{"compound": "GaAs", "space_group": "Cmcm", "method": "DFT-r2SCAN", "formation energy [eV per atom]": 0.0, "measured": "GaAs (F-43m): formation enthalpy -71 kJ/mol (298 K)"}
{"compound": "Ga4Pt2Mg3", "space_group": "C2/m", "method": "SevenNet-0 (machine-learned potential)", "volume [Å³ per atom]": 17}
{"compound": "LaH2Br", "space_group": "R-3m", "method": "PBEsol+D3(BJ)", "remark": "without LO-TO splitting", "highest zone-center phonon [cm⁻¹]": 1149}
{"compound": "silica", "space_group": "P6_322", "system": "-2.4% strain along the [11-20] axis, no transverse cell relaxation", "method": "SevenNet-l3i5 (machine-learned potential)", "remark": "doubtful: the cells may differ in a second way, such as a distortion that only some of them made, so their differences needn't come from the stated change", "energy relative to the unstrained cell [meV/atom]": 1.493, "uniaxial stress, positive in tension [GPa]": -1.286}